formula & case & method & remark & result \\
\hline
CH$_3$CH$_2$O adsorbed on F-precovered Mo(110) with 10.7 F atoms per nm² & slab area 1.12 × 10⁻¹⁴ cm² per cell & optB88-vdW//rev-vdW-DF2 & the same calculation in rev-vdW-DF2 missed its lab check on clean surfaces; the layer has a lower arrangement that the search missed & formation energy referenced to gas-phase CH$_4$, H$_2$O and H$_2$ -0.25 eV; change in adsorbate binding energy from the clean surface (positive = weakened, negative = strengthened) 0.02 eV \\
CH3C adsorbed on Mo/N-terminated β-Mo2N(001) & - & rev-vdW-DF2 & this method missed its lab check & formation energy referenced to gas-phase CH$_4$ and H$_2$ 0.92 eV \\
CCHCHC adsorbed on N-precovered Rh(111) with 4.0 N atoms per nm² & slab area 1.01 × 10⁻¹⁴ cm² per cell & RPBE//rev-vdW-DF2 & the same calculation in rev-vdW-DF2 missed its lab check on clean surfaces & formation energy referenced to gas-phase CH$_4$ and H$_2$ 5.92 eV; change in adsorbate binding energy from the clean surface (positive = weakened, negative = strengthened) 0.51 eV \\
Si monovacancy near the interface between Si$_4$O$_5$N$_2$ and Si(001) & 0.6 Å into the Si from interface 2, at a site bonded to 2 O + 2 Si, Fermi level at the VBM of Si, against Si & DFT-HSE06 & one site in one model; includes a wider rearrangement of the stack; not checked against measurements & ΔH$_f$ (q = +2) 3.62 eV; ΔH$_f$ (q = 0) 3.03 eV \\
CHC(CF3)O adsorbed on Cu(111) & - & optB88-vdW//rev-vdW-DF2 & the same calculation in rev-vdW-DF2 missed its lab check & formation energy with CH$_4$(g), H$_2$O(g), HF(g) and H$_2$(g) as reference species 5.45 eV \\
one added water molecule (whole or as two hydroxyls) in amorphous In-Ga-Zn oxide (In:Ga:Zn = 1:3:2) & at a site beside a void where it rests at charge 0 as two hydroxyls, with O bonded to Ga at 1.91 Å, Zn at 2.05 Å, and O bonded to Zn at 2.03 Å, Zn at 2.06 Å, In at 2.17 Å, Fermi level at the conduction band minimum, against water vapour & DD-PBE0 & a learned potential made the glass; not checked against measurements, and a related check on crystals missed; without dispersion; one site in one model; includes a lasting rearrangement of the glass & charged-state formation energy (q = 0) -1.25 eV \\
F_i in a-In-Ga-Zn-O (In:Ga:Zn = 2:1:1) & at a site where it rests at charge -1 as a fluoride ion, with F bonded to Ga at 2.10 Å, In at 2.22 Å, Zn at 2.26 Å, Fermi level at the conduction band minimum, against ½F2 & HSE06 (relaxed in HSE06) & a learned potential made the glass; not checked against measurements; one site in one model & charged-state formation energy (q = -1) -3.21 eV \\
adsorbed H atom on Ru(0001) in the presence of preadsorbed ethylcyclopentadienyl (1.3 nm⁻²) & slab area 1.59 × 10⁻¹⁴ cm² per cell & r2SCAN+rVV10//rev-vdW-DF2 & the same calculation in rev-vdW-DF2 missed its lab check on clean surfaces & formation energy with H$_2$(g) as the reference state -0.71 eV \\
interstitial O in amorphous InGaZnO$_4$ (cooling rate of 270 × 10¹² K/s) & at a site where it rests at charge 0 as a peroxide ion, with O bonded to Ga at 2.10 Å, In at 2.19 Å, Ga at 2.28 Å, and O bonded to In at 2.22 Å, In at 2.24 Å, Fermi level at the conduction band minimum, against ½O2 & DFT-r2SCAN & a learned potential made the glass; not checked against measurements, and a related check on crystals missed; a single hole may be bound too weakly; one site in one model; includes a lasting rearrangement of the glass & charged-state formation energy (q = -1) -0.29 eV \\
CH$_3$O/Ir(211) & - & rev-vdW-DF2 & this method missed its lab check & formation energy referenced to gas-phase CH$_4$, H$_2$O and H$_2$ 0.26 eV \\
CH3CH2CH adsorbed on Si/Ti-terminated C54-TiSi2(131) (axes a < b < c) & - & rev-vdW-DF2 & this method missed its lab check & formation energy referenced to gas-phase CH$_4$ and H$_2$ 1.27 eV \\
F_O defect in a-In-Zn-O (In/Zn = 1/1) & oxygen position formerly bound to zinc at 1.93, 1.95 and 2.18 Å and indium at 2.05 Å, Fermi level at the bottom of the conduction band, relative to half a molecule each of F$_2$ and O$_2$ & HSE06 (relaxed in HSE06) & a learned potential made the glass; not checked against measurements; one site in one model; includes a lasting rearrangement of the glass & charged-state formation energy (q = -1) 3.54 eV \\